Task: estimate the r²SCAN+rVV10 result for HgSc₂S₄ (#227).
Answer: net magnetic moment 0.00 μB per atom